Calculated properties

crystal & case & functional & remark & result \\
\hline
α-cristobalite SiO₂(101) with 4.9 single Si-OH groups per nm² & reaction O-V(C5H5)* + H2O → O-V(OH)* + CpH (co-reactant's ligand exchange; following O-H* + VCp2 → O-V(C5H5)* + CpH; the grafted V is bonded to one O and one OH of the surface), 1.63 nm² supercell & transition-state theory on r2SCAN+rVV10 & this method missed its lab check on barriers; a lower path may exist; the products lie above the transition state & log10 of the rate of crossing the barrier in s⁻¹ (from the gas at 1 Torr, per free site, 200 °C) 0.0; log10 of the rate of crossing the barrier in s⁻¹ (from the gas at 1 Torr, per free site, 300 °C) 0.3; log10 of the rate of crossing the barrier in s⁻¹ (from the gas at 1 Torr, per free site, 400 °C) 0.4; log10 of the rate constant of crossing the barrier in s⁻¹ (from the adsorbed state, 100 °C) -1.5; log10 of the rate constant of crossing the barrier in s⁻¹ (from the adsorbed state, 200 °C) 1.3; log10 of the rate constant of crossing the barrier in s⁻¹ (from the adsorbed state, 300 °C) 3.2 \\
Ge(100)-(2×1), with one H on each dimer atom & reaction Ge-H* + AlCl3 → Ge-Cl* + AlHCl2 (ligand's swap with surface hydrogen), 1.28 nm² cell & transition-state theory on r2SCAN+rVV10 & not checked against measurements; the products lie above the transition state & log10 of the rate of crossing the barrier in s⁻¹ (from the gas at 1 Torr, per free site, 100 °C) 1.1; log10 of the rate of crossing the barrier in s⁻¹ (from the gas at 1 Torr, per free site, 200 °C) 1.1; log10 of the rate of crossing the barrier in s⁻¹ (from the gas at 1 Torr, per free site, 300 °C) 1.2; log10 of the rate of crossing the barrier in s⁻¹ (from the gas at 1 Torr, per free site, 400 °C) 1.3; log10 of the rate constant of crossing the barrier in s⁻¹ (from the adsorbed state, 100 °C) 1.5; log10 of the rate constant of crossing the barrier in s⁻¹ (from the adsorbed state, 200 °C) 3.9 \\